DFT results

With HSE, we obtain for N on O's site next to Na on Zn's site in wurtzite ZnO [P63mc] (in its lowest form at each charge) (remark: its two charges lie on unlike sites or axes; not checked against measurements) a transition level above the valence band top at a hydrostatic volume change of -1.5% (+2/-1) of 1.003 eV, a transition level above the valence band top at a hydrostatic volume change of +1.5% (+2/-1) of 1.175 eV, a transition level above the valence band top at -2% biaxial strain in the (001) plane (+2/-1) of 0.972 eV, a transition level above the valence band top at +2% biaxial strain in the (001) plane (+2/-1) of 1.233 eV, a transition level above the valence band top at -1% strain under uniaxial stress along [100] in the most favourable orientation (+2/-1) of 1.061 eV and a transition level above the valence band top at +1% strain under uniaxial stress along [100] in the most favourable orientation (+2/-1) of 1.101 eV. Calculations on O_i-Hf_Y in cubic Y2O3 [Ia-3] (most stable geometry for each charge state) with HSE (remark: the supercell may bias an open shell's anisotropy; unreliable, as a carrier is only weakly bound; not checked against measurements) yield a transition level above the valence band top at a hydrostatic volume change of -1.5% (-1/-2) of 5.640 eV, a transition level above the valence band top at a hydrostatic volume change of +1.5% (-1/-2) of 5.537 eV, a transition level above the valence band top at -2% biaxial strain in the (001) plane in the most favourable orientation (-1/-2) of 5.637 eV, a transition level above the valence band top at +2% biaxial strain in the (001) plane in the most favourable orientation (-1/-2) of 5.485 eV, a transition level above the valence band top at -1% strain under uniaxial stress along [110] in the most favourable orientation (-1/-2) of 5.606 eV and a transition level above the valence band top at +1% strain under uniaxial stress along [110] in the most favourable orientation (-1/-2) of 5.572 eV. Calculations on Ga on Zr's site next to Ta on Zr's site in monoclinic ZrO2 [P21/c] (in its lowest form at each charge) with HSE (remark: the supercell may bias an open shell's anisotropy; its two charges lie on unlike sites or axes; not checked against measurements) yield a transition level above the valence band top at a hydrostatic volume change of -1.5% (0/-1) of 4.896 eV, a transition level above the valence band top at a hydrostatic volume change of +1.5% (0/-1) of 4.831 eV, a transition level above the valence band top at -2% biaxial strain in the (001) plane (0/-1) of 5.000 eV, a transition level above the valence band top at +2% biaxial strain in the (001) plane (0/-1) of 4.780 eV, a transition level above the valence band top at -1% strain under uniaxial stress along [100] (0/-1) of 4.907 eV and a transition level above the valence band top at +1% strain under uniaxial stress along [100] (0/-1) of 4.801 eV. With HSE, we obtain for Hf_Al-Ge_Al in α-Al2O3 [R-3c] (most stable geometry for each charge state) (remark: the supercell may bias an open shell's anisotropy; not checked against measurements) a transition level above the valence band top at a hydrostatic volume change of -1.5% (-1/-2) of 7.002 eV, a transition level above the valence band top at a hydrostatic volume change of +1.5% (-1/-2) of 6.738 eV, a transition level above the valence band top at +2% biaxial strain in the (001) plane (-1/-2) of 6.348 eV, a transition level above the valence band top at -1% strain under uniaxial stress along [100] (-1/-2) of 6.928 eV and a transition level above the valence band top at +1% strain under uniaxial stress along [100] (-1/-2) of 6.780 eV. With HSE, we obtain for P_Si-F_O in hafnon (HfSiO4) (most stable geometry for each charge state) (remark: not checked against measurements) a transition level above the valence band top at a hydrostatic volume change of -1.5% (0/-4) of 6.325 eV, a transition level above the valence band top at a hydrostatic volume change of +1.5% (0/-4) of 6.161 eV, a transition level above the valence band top at -2% biaxial strain in the (001) plane (0/-4) of 6.345 eV, a transition level above the valence band top at +2% biaxial strain in the (001) plane (0/-4) of 6.102 eV, a transition level above the valence band top at -1% strain under uniaxial stress along [100] in the most favourable orientation (0/-4) of 6.266 eV and a transition level above the valence band top at +1% strain under uniaxial stress along [100] in the most favourable orientation (0/-4) of 6.211 eV. Calculations on Va_Sn-Ta_Sn in tetragonal rutile SnO2 (most stable geometry for each charge state) with HSE (remark: the supercell may bias an open shell's anisotropy; not checked against measurements) yield a transition level above the valence band top at a hydrostatic volume change of -1.5% (-2/-3) of 2.125 eV, a transition level above the valence band top at a hydrostatic volume change of +1.5% (-2/-3) of 2.076 eV, a transition level above the valence band top at -2% biaxial strain in the (001) plane (-2/-3) of 2.123 eV, a transition level above the valence band top at +2% biaxial strain in the (001) plane (-2/-3) of 2.088 eV, a transition level above the valence band top at -1% strain under uniaxial stress along [100] in the most favourable orientation (-2/-3) of 2.114 eV and a transition level above the valence band top at +1% strain under uniaxial stress along [100] in the most favourable orientation (-2/-3) of 2.109 eV. Calculations on Cr on Zn's site in zinc-blende ZnS [F-43m] (in its lowest form at each charge) with HSE (remark: not checked against measurements) yield a transition level above the valence band top at a hydrostatic volume change of -1.5% (0/-1) of 2.698 eV, a transition level above the valence band top at a hydrostatic volume change of +1.5% (0/-1) of 2.701 eV, a transition level above the valence band top at -2% biaxial strain in the (001) plane in the most favourable orientation (0/-1) of 2.681 eV, a transition level above the valence band top at +2% biaxial strain in the (001) plane in the most favourable orientation (0/-1) of 2.691 eV, a transition level above the valence band top at -1% strain under uniaxial stress along [110] in the most favourable orientation (0/-1) of 2.670 eV and a transition level above the valence band top at +1% strain under uniaxial stress along [110] in the most favourable orientation (0/-1) of 2.698 eV. Calculations on Sc_Al-B_Al in 2H-AlN (most stable geometry for each charge state) with HSE (remark: not checked against measurements) yield a transition level above the valence band top at a hydrostatic volume change of -1.5% (0/-1) of 5.527 eV, a transition level above the valence band top at a hydrostatic volume change of +1.5% (0/-1) of 5.445 eV, a transition level above the valence band top at -2% biaxial strain in the (001) plane (0/-1) of 5.795 eV, a transition level above the valence band top at +2% biaxial strain in the (001) plane (0/-1) of 5.148 eV, a transition level above the valence band top at -1% strain under uniaxial stress along [100] in the most favourable orientation (0/-1) of 5.539 eV and a transition level above the valence band top at +1% strain under uniaxial stress along [100] in the most favourable orientation (0/-1) of 5.417 eV. With HSE, we obtain for Hf_Si-C_Si in beta-Si3N4 (most stable geometry for each charge state) (remark: the supercell may bias an open shell's anisotropy; its two charges lie on unlike sites or axes; not checked against measurements) a transition level above the valence band top at a hydrostatic volume change of -1.5% (+1/0) of 0.657 eV, a transition level above the valence band top at a hydrostatic volume change of +1.5% (+1/0) of 0.747 eV, a transition level above the valence band top at -2% biaxial strain in the (001) plane (+1/0) of 0.703 eV, a transition level above the valence band top at +2% biaxial strain in the (001) plane (+1/0) of 0.726 eV, a transition level above the valence band top at -1% strain under uniaxial stress along [100] in the most favourable orientation (+1/0) of 0.748 eV and a transition level above the valence band top at +1% strain under uniaxial stress along [100] in the most favourable orientation (+1/0) of 0.673 eV.